Computed values

| Crystal | System | Functional | Remark | Result |
|---|---|---|---|---|
| gas-phase reaction Ru(acac)2(CO)2 → Ru(acac)2(CO) + CO | acac: acetylacetonato | a collision-limit estimate on ωB97M-V//PBE0-D3(BJ) | not checked against measurements | log10 of the upper-bound first-order rate constant (s⁻¹) in the high-pressure limit at 200 °C 0.8; log10 of the upper-bound first-order rate constant (s⁻¹) in the high-pressure limit at 300 °C 3.8; log10 of the upper-bound first-order rate constant (s⁻¹) in the high-pressure limit at 400 °C 5.9 |
| gas-phase reaction WOF4(NH2Me) → WOF4 + MeNH2 | - | a collision-limit estimate on PBE0-D3(BJ) | not checked against measurements | log10 of the upper-bound first-order rate constant (s⁻¹) in the high-pressure limit at 200 °C 5.7; log10 of the upper-bound first-order rate constant (s⁻¹) in the high-pressure limit at 300 °C 7.8; log10 of the upper-bound first-order rate constant (s⁻¹) in the high-pressure limit at 400 °C 9.3 |
| the gas-phase reaction MoCl(OH)4 → Mo(OH)4 + Cl | - | a collision-limit estimate on CCSD(T)//PBE0-D3(BJ) | not checked against measurements | log10 of the upper-bound first-order rate constant (s⁻¹) in the high-pressure limit at 200 °C -17.0; log10 of the upper-bound first-order rate constant (s⁻¹) in the high-pressure limit at 300 °C -11.0; log10 of the upper-bound first-order rate constant (s⁻¹) in the high-pressure limit at 400 °C -6.8 |
| gas-phase reaction TiCl4(SMe2) → TiCl4 + Me2S | - | a collision-limit estimate on ωB97M-V//PBE0-D3(BJ) | not checked against measurements; at the collision or kT/h limit | log10 of the upper-bound first-order rate constant (s⁻¹) in the high-pressure limit at 300 °C 13.1 |
| gas-phase reaction BBr3(PH3) → BBr3 + PH3 | - | a collision-limit estimate on r2SCAN-D4//PBE0-D3(BJ) | not checked against measurements | log10 of the upper-bound first-order rate constant (s⁻¹) in the high-pressure limit at 200 °C 12.6 |
| gas-phase reaction Cr(CO)5(N2) → Cr(CO)4(N2) + CO | - | a collision-limit estimate on CCSD(T)//PBE0-D3(BJ) | not checked against measurements | log10 of the upper-bound first-order rate constant (s⁻¹) in the high-pressure limit at 200 °C 0.5; log10 of the upper-bound first-order rate constant (s⁻¹) in the high-pressure limit at 300 °C 3.7; log10 of the upper-bound first-order rate constant (s⁻¹) in the high-pressure limit at 400 °C 5.9 |
| gas-phase reaction Co(MeCp)(chd) → Co(MeCp) + chd | chd: 1,3-cyclohexadiene | a collision-limit estimate on PBE0-D3(BJ) | not checked against measurements | log10 of the upper-bound first-order rate constant (s⁻¹) in the high-pressure limit at 200 °C -5.9; log10 of the upper-bound first-order rate constant (s⁻¹) in the high-pressure limit at 300 °C -1.3; log10 of the upper-bound first-order rate constant (s⁻¹) in the high-pressure limit at 400 °C 2.0 |
| gas-phase reaction [AgBr]2 → 2 AgBr | - | a collision-limit estimate on ωB97M(2)//PBE0-D3(BJ) | not checked against measurements | log10 of the upper-bound first-order rate constant (s⁻¹) in the high-pressure limit at 200 °C -4.4; log10 of the upper-bound first-order rate constant (s⁻¹) in the high-pressure limit at 300 °C -0.7; log10 of the upper-bound first-order rate constant (s⁻¹) in the high-pressure limit at 400 °C 2.0 |
| gas-phase reaction Ga(EtCp)3 → Ga(EtCp)2 + EtCp | - | a collision-limit estimate on ωB97M-V//PBE0-D3(BJ) | not checked against measurements | log10 of the upper-bound first-order rate constant (s⁻¹) in the high-pressure limit at 200 °C -6.4; log10 of the upper-bound first-order rate constant (s⁻¹) in the high-pressure limit at 300 °C -1.4; log10 of the upper-bound first-order rate constant (s⁻¹) in the high-pressure limit at 400 °C 2.0 |
| gas-phase reaction Ru(Me-amd)2(CO)2 → Ru(Me-amd)2(CO) + CO | Me-amd: N,N'-dimethylacetamidinato | a collision-limit estimate on r2SCAN-D4//PBE0-D3(BJ) | not checked against measurements | log10 of the upper-bound first-order rate constant (s⁻¹) in the high-pressure limit at 200 °C -3.7; log10 of the upper-bound first-order rate constant (s⁻¹) in the high-pressure limit at 300 °C 0.1; log10 of the upper-bound first-order rate constant (s⁻¹) in the high-pressure limit at 400 °C 2.9 |
| gas-phase reaction MnCp(CO)2(NMe3) → MnCp(CO)(NMe3) + CO | - | a collision-limit estimate on CCSD(T)//PBE0-D3(BJ) | not checked against measurements; a ground state's spin is unsure | log10 of the upper-bound first-order rate constant (s⁻¹) in the high-pressure limit at 200 °C 0.3; log10 of the upper-bound first-order rate constant (s⁻¹) in the high-pressure limit at 300 °C 3.7; log10 of the upper-bound first-order rate constant (s⁻¹) in the high-pressure limit at 400 °C 6.1 |
| gas-phase reaction SI2 → SI + I | - | a collision-limit estimate on ωB97M-V//PBE0-D3(BJ) | not checked against measurements; spin-orbit coupling is treated only roughly | log10 of the upper-bound first-order rate constant (s⁻¹) in the high-pressure limit at 200 °C -0.3; log10 of the upper-bound first-order rate constant (s⁻¹) in the high-pressure limit at 300 °C 2.5; log10 of the upper-bound first-order rate constant (s⁻¹) in the high-pressure limit at 400 °C 4.5 |
| gas-phase reaction Sn(NMe2)3(OH) → Sn(NMe2)3 + OH | - | a collision-limit estimate on r2SCAN-D4//PBE0-D3(BJ) | not checked against measurements | log10 of the upper-bound first-order rate constant (s⁻¹) in the high-pressure limit at 200 °C -18.2; log10 of the upper-bound first-order rate constant (s⁻¹) in the high-pressure limit at 300 °C -12.0; log10 of the upper-bound first-order rate constant (s⁻¹) in the high-pressure limit at 400 °C -7.6 |
| gas-phase reaction AuMe(PMe3) → AuMe + PMe3 | - | a collision-limit estimate on CCSD(T)//PBE0-D3(BJ) | not checked against measurements | log10 of the upper-bound first-order rate constant (s⁻¹) in the high-pressure limit at 200 °C -2.9; log10 of the upper-bound first-order rate constant (s⁻¹) in the high-pressure limit at 300 °C 0.7; log10 of the upper-bound first-order rate constant (s⁻¹) in the high-pressure limit at 400 °C 3.2 |
| gas-phase reaction Ti(NMe2)2(OiPr)2 → Ti(NMe2)2(OiPr) + OiPr | - | a collision-limit estimate on ωB97M(2)//PBE0-D3(BJ) | not checked against measurements | log10 of the upper-bound first-order rate constant (s⁻¹) in the high-pressure limit at 200 °C -28.1; log10 of the upper-bound first-order rate constant (s⁻¹) in the high-pressure limit at 300 °C -19.6; log10 of the upper-bound first-order rate constant (s⁻¹) in the high-pressure limit at 400 °C -13.6 |
| gas-phase reaction Co(MeCp)(C2H4)2 → Co(C2H4)2 + MeCp | - | a collision-limit estimate on r2SCAN-D4//PBE0-D3(BJ) | not checked against measurements | log10 of the upper-bound first-order rate constant (s⁻¹) in the high-pressure limit at 200 °C -10.4; log10 of the upper-bound first-order rate constant (s⁻¹) in the high-pressure limit at 300 °C -4.9; log10 of the upper-bound first-order rate constant (s⁻¹) in the high-pressure limit at 400 °C -1.0 |